Relaxed structures from a DFT study of Ir(CH2CHCH2)(CO)3 adsorbed on Ir(211) precovered with 7.7 NH per nm²

They can include metastable forms and reference structures, such as a clean host or a free molecule. Learned potentials proposed many of the starting structures, and made any amorphous part.

A slab (C6H19Ir121N14O3), relaxed in rev-vdW-DF2 with the first 60 atoms held:
163
Lattice="13.643 0 0 -2.7286 13.3674 0 0 0 30" pbc="T T F"
Ir 6.822 0 6
Ir -0.273 1.337 6
Ir 6.276 2.674 6
Ir -0.819 4.01 6
Ir 5.73 5.347 6
Ir -1.364 6.684 6
Ir 5.184 8.02 6
Ir -1.91 9.357 6
Ir 4.639 10.694 6
Ir -2.456 12.031 6
Ir 2.183 0.446 6.788
Ir 8.732 1.782 6.788
Ir 1.637 3.119 6.788
Ir 8.186 4.456 6.788
Ir 1.091 5.792 6.788
Ir 7.64 7.129 6.788
Ir 0.546 8.466 6.788
Ir 7.094 9.803 6.788
Ir 0 11.139 6.788
Ir 6.549 12.476 6.788
Ir 11.187 0.891 7.575
Ir 4.093 2.228 7.575
Ir 10.642 3.565 7.575
Ir 3.547 4.901 7.575
Ir 10.096 6.238 7.575
Ir 3.002 7.575 7.575
Ir 9.55 8.912 7.575
Ir 2.456 10.248 7.575
Ir 9.004 11.585 7.575
Ir 1.91 12.922 7.575
Ir 0 0 8.363
Ir 6.549 1.337 8.363
Ir -0.546 2.674 8.363
Ir 6.003 4.01 8.363
Ir -1.091 5.347 8.363
Ir 5.457 6.684 8.363
Ir -1.637 8.02 8.363
Ir 4.912 9.357 8.363
Ir -2.183 10.694 8.363
Ir 4.366 12.031 8.363
Ir 9.004 0.446 9.151
Ir 1.91 1.782 9.151
Ir 8.459 3.119 9.151
Ir 1.364 4.456 9.151
Ir 7.913 5.792 9.151
Ir 0.819 7.129 9.151
Ir 7.367 8.466 9.151
Ir 0.273 9.803 9.151
Ir 6.822 11.139 9.151
Ir -0.273 12.476 9.151
Ir 4.366 0.891 9.938
Ir 10.914 2.228 9.938
Ir 3.82 3.565 9.938
Ir 10.369 4.901 9.938
Ir 3.274 6.238 9.938
Ir 9.823 7.575 9.938
Ir 2.729 8.912 9.938
Ir 9.277 10.248 9.938
Ir 2.183 11.585 9.938
Ir 8.732 12.922 9.938
Ir 13.349 1.333 10.696
Ir 6.254 2.671 10.702
Ir 12.817 3.998 10.707
Ir 5.714 5.343 10.722
Ir 12.269 6.69 10.709
Ir 5.173 8.016 10.714
Ir 11.728 9.358 10.709
Ir 4.621 10.687 10.7
Ir 11.176 12.022 10.701
Ir 4.084 13.361 10.702
Ir 8.181 4.457 11.441
Ir 0 11.13 11.445
Ir 2.178 0.45 11.473
Ir 8.706 1.744 11.512
Ir 1.621 3.124 11.461
Ir 1.064 5.783 11.497
Ir 7.646 7.137 11.457
Ir 0.546 8.462 11.479
Ir 6.528 12.468 11.519
Ir 7.064 9.795 11.557
Ir 11.194 0.88 12.317
Ir 4.08 2.225 12.301
Ir 10.633 3.563 12.259
Ir 3.543 4.9 12.296
Ir 10.069 6.226 12.324
Ir 3 7.568 12.278
Ir 9.576 8.937 12.252
Ir 2.415 10.239 12.327
Ir 8.998 11.59 12.289
Ir 1.899 12.925 12.286
Ir 13.639 0 13.029
Ir 6.518 1.308 13.033
Ir 12.524 5.322 13.038
Ir 4.868 9.381 13.049
Ir 4.332 12.028 13.045
Ir 5.385 6.683 13.097
Ir 11.946 8.007 13.129
Ir 13.032 2.638 13.165
Ir 5.942 3.978 13.153
Ir 11.4 10.718 13.2
Ir 8.451 3.138 13.747
Ir 1.919 1.748 13.791
Ir -0.278 12.502 13.781
Ir 1.312 4.415 13.913
Ir 0.811 7.098 13.884
Ir 7.302 8.484 13.921
Ir 0.291 9.812 13.922
Ir 8.886 0.503 14.045
Ir 7.917 5.753 13.962
Ir 6.708 11.113 13.991
Ir 10.842 2.227 14.602
Ir 9.219 10.223 14.555
Ir 8.754 12.966 14.619
Ir 4.344 0.923 14.696
Ir 3.866 3.513 14.727
Ir 10.549 5.004 14.744
Ir 9.796 7.534 14.655
Ir 2.818 9.013 14.704
Ir 2.313 11.565 14.708
N 0.545 2.786 14.818
N 7.094 4.125 14.807
Ir 3.315 6.173 14.755
N 6.449 6.889 14.757
N -0.573 8.195 14.788
N -1.069 11.014 14.834
N 1.383 5.825 15.349
N 8.469 8.712 15.611
H 6.669 4.063 15.742
H 6.046 6.766 15.697
H -0.99 8.035 15.718
C 8.107 0.863 15.782
H 0.197 2.705 15.78
N 3.632 7.739 15.845
H -1.365 10.932 15.814
C 6.153 10.84 15.881
N 2.471 13.057 15.878
H -2.476 13.29 15.905
N 10.987 3.551 15.954
N 4.356 4.972 15.997
N 10.743 6.507 16.063
N 4.048 2.204 16.159
N 2.607 10.294 16.19
C 10.128 13.267 16.245
H 0.975 5.766 16.291
H 10.144 11.096 16.427
Ir 6.778 12.682 16.444
O 7.424 1.547 16.466
H 8.075 8.693 16.561
O 5.728 9.97 16.589
C 9.536 12.012 16.591
H 12.558 0.763 16.849
H 4.082 7.856 16.759
H 3.463 10.449 16.752
H 4.787 2.313 16.874
H 11.315 3.574 16.926
H 3.891 4.84 16.912
H 10.225 6.358 16.946
H 2.657 13.115 16.885
C 8.431 11.924 17.561
H 8.223 10.902 17.905
C 5.808 12.715 18.032
H 8.585 12.585 18.427
O 5.185 12.736 19.012

A slab (C6H19Ir121N14O3), relaxed in rev-vdW-DF2 with the first 60 atoms held:
163
Lattice="13.643 0 0 -2.7286 13.3674 0 0 0 30" pbc="T T F"
Ir 6.822 0 6
Ir -0.273 1.337 6
Ir 6.276 2.674 6
Ir -0.819 4.01 6
Ir 5.73 5.347 6
Ir -1.364 6.684 6
Ir 5.184 8.02 6
Ir -1.91 9.357 6
Ir 4.639 10.694 6
Ir -2.456 12.031 6
Ir 2.183 0.446 6.788
Ir 8.732 1.782 6.788
Ir 1.637 3.119 6.788
Ir 8.186 4.456 6.788
Ir 1.091 5.792 6.788
Ir 7.64 7.129 6.788
Ir 0.546 8.466 6.788
Ir 7.094 9.803 6.788
Ir 0 11.139 6.788
Ir 6.549 12.476 6.788
Ir 11.187 0.891 7.575
Ir 4.093 2.228 7.575
Ir 10.642 3.565 7.575
Ir 3.547 4.901 7.575
Ir 10.096 6.238 7.575
Ir 3.002 7.575 7.575
Ir 9.55 8.912 7.575
Ir 2.456 10.248 7.575
Ir 9.004 11.585 7.575
Ir 1.91 12.922 7.575
Ir 0 0 8.363
Ir 6.549 1.337 8.363
Ir -0.546 2.674 8.363
Ir 6.003 4.01 8.363
Ir -1.091 5.347 8.363
Ir 5.457 6.684 8.363
Ir -1.637 8.02 8.363
Ir 4.912 9.357 8.363
Ir -2.183 10.694 8.363
Ir 4.366 12.031 8.363
Ir 9.004 0.446 9.151
Ir 1.91 1.782 9.151
Ir 8.459 3.119 9.151
Ir 1.364 4.456 9.151
Ir 7.913 5.792 9.151
Ir 0.819 7.129 9.151
Ir 7.367 8.466 9.151
Ir 0.273 9.803 9.151
Ir 6.822 11.139 9.151
Ir -0.273 12.476 9.151
Ir 4.366 0.891 9.938
Ir 10.914 2.228 9.938
Ir 3.82 3.565 9.938
Ir 10.369 4.901 9.938
Ir 3.274 6.238 9.938
Ir 9.823 7.575 9.938
Ir 2.729 8.912 9.938
Ir 9.277 10.248 9.938
Ir 2.183 11.585 9.938
Ir 8.732 12.922 9.938
Ir 6.808 -0.001 10.712
Ir 13.355 1.327 10.696
Ir 6.258 2.669 10.722
Ir 12.812 4.014 10.693
Ir 5.722 5.338 10.723
Ir 12.26 6.688 10.708
Ir 5.172 8.019 10.708
Ir 11.718 9.351 10.703
Ir 4.633 10.687 10.687
Ir 11.169 12.033 10.706
Ir 8.193 4.463 11.437
Ir 2.164 0.441 11.496
Ir 8.732 1.773 11.505
Ir 1.62 3.108 11.501
Ir 1.074 5.779 11.471
Ir 7.624 7.128 11.457
Ir 0.53 8.468 11.481
Ir 7.072 9.812 11.497
Ir -0.025 11.145 11.503
Ir 6.539 12.47 11.48
Ir 11.177 0.877 12.311
Ir 4.118 2.22 12.317
Ir 10.624 3.562 12.277
Ir 3.561 4.912 12.281
Ir 10.07 6.23 12.311
Ir 2.972 7.55 12.282
Ir 9.519 8.918 12.29
Ir 2.464 10.256 12.271
Ir 8.979 11.589 12.295
Ir 1.91 12.945 12.317
Ir 13.054 2.662 13.014
Ir 11.393 10.679 13.045
Ir 4.344 12.023 13.026
Ir 6.574 1.313 13.082
Ir 12.491 5.318 13.106
Ir 5.397 6.698 13.144
Ir 11.932 8.031 13.115
Ir 4.893 9.398 13.052
Ir 10.866 13.349 13.122
Ir 5.963 3.98 13.153
Ir 8.456 3.149 13.783
Ir 7.352 8.501 13.783
Ir 1.902 1.78 13.9
Ir 1.302 4.412 13.93
Ir 0.832 7.101 13.886
Ir 0.269 9.82 13.897
Ir 6.729 11.166 13.912
Ir -0.292 12.462 13.939
Ir 9.03 0.522 13.95
Ir 7.901 5.797 13.98
Ir 3.775 3.534 14.618
Ir 2.827 8.869 14.566
Ir 4.462 0.92 14.684
Ir 11.045 2.244 14.683
Ir 10.383 4.97 14.707
Ir 3.334 6.274 14.745
Ir 9.837 7.589 14.706
Ir 9.25 10.188 14.704
Ir 2.224 11.485 14.691
Ir 8.758 12.967 14.694
N 1.023 0.222 14.799
N 7.069 4.156 14.822
N -0.073 5.554 14.783
N 6.516 7.011 14.802
N -0.579 8.245 14.762
N 1.911 3.152 15.38
N 0.34 11.19 15.373
Ir 4.373 12.851 15.574
H 0.568 0.241 15.725
H -0.532 5.587 15.705
H 6.115 6.9 15.742
H -0.982 8.064 15.694
H 6.637 4.126 15.757
C 5.885 11.327 15.774
N 4.258 4.938 15.938
N 9.359 11.64 15.938
C 8.614 0.693 15.988
N 11.953 1.046 15.994
N 10.941 3.645 15.974
N 10.906 6.459 15.971
N 3.249 7.744 16.041
N 9.418 8.846 16.135
H 1.496 3.064 16.317
H -0.006 11.07 16.332
C 3.195 11.325 16.396
C 3.841 0.838 16.739
C 5.188 1.299 16.806
H 5.355 2.381 16.813
H 3.865 7.958 16.839
O 6.136 10.744 16.776
H 11.403 0.991 16.868
O 9.12 1.287 16.889
H 3.03 1.549 16.911
H 11.397 3.724 16.89
H 3.834 4.861 16.876
H 10.426 6.368 16.883
H 10.072 9 16.92
H 9.433 11.66 16.961
H 0.906 13.192 17.095
C 6.292 0.462 17.323
O 3.136 10.772 17.445
H 7.077 1.062 17.79
H 3.216 13.069 18.03
